Simulation summary

According to r2SCAN, with a whole hole, Be3SiB2 (space group P31) (element: B, hole: whole) has a first inflection of the B K edge with a whole hole of 189.9 eV, a first peak of the B K edge with a whole hole of 195.9 eV, a cross-section at the first peak of the B K edge with a whole hole of 2.979 Mb and a tallest peak of the B K edge with a whole hole of 195.9 eV.